DFT results

We ran r2SCAN on a (100)-oriented surface of orthorhombic AlP (aluminum phosphide) (Iba2) and found that its γ_surf is 0.71 J/m².
We ran r²SCAN+rVV10 on the (0001) surface of LiYCd2Te4 (P-3m1) (remark: may be polar) and found that its γ_surf is 0.74 J/m².
We ran r²SCAN+rVV10 on the (211) surface of Na3AgGeTe4 (P-43n) (remark: perhaps lowered by a distortion) and found that its γ_surf is 0.32 J/m².
We ran r2SCAN on the (001) surface of PtB5P7O26 (P2) and found that its γ_surf is 0.79 J/m².